Simulation summary

With optB86b-vdW, we obtain for a gallium dopant on a boron site (Ga_B) in cubic Ru₆Hf₂B in #225 (1 in 4) a density of electronic states g(E) within roughly 0.4 eV on either side of the Fermi level of 1.086 states/eV per atom.